Simulation summary

HISS predicts that a Si dangling bond (backed by two O and one Si) with added NH2 near the interface of SiO2 on Si(001) (model 2) (0.9 Å into the amorphous SiO2 from interface 1) (remark: one site in one model; a nearby site is lower; a lower state of another sort isn't counted; the site was built around H, so may be tight; a lower structure may be missing; its depth differs with its charge; not checked against measurements) has an Eb (positive if bound) relative to an isolated NH2 radical at fixed charge 0 of 4.42 eV. HISS predicts that an As dangling bond backed by one each of As, Ga and In, with a NH2 group added, near the interface of Al2O3 on As-terminated In0.5Ga0.5As(001) (1.3 Å into the In0.5Ga0.5As from interface 2, the lower As-terminated (001) face of In0.5Ga0.5As against Al2O3) (remark: one site in one model; the site was built around H, so may be tight; a lower structure may be missing; the passivant also bonds to other atoms; its depth differs with its charge; not checked against measurements) has an Eb (positive if bound) relative to an isolated NH2 radical at fixed charge 0 of 2.90 eV, an Eb (>0 bound, free NH2 radical reference) at midgap EF of In0.5Ga0.5As of 2.44 eV and a ΔEb (positive if bound) relative to a free NH2 radical for EF = E_CBM(In0.5Ga0.5As) of 2.02 eV.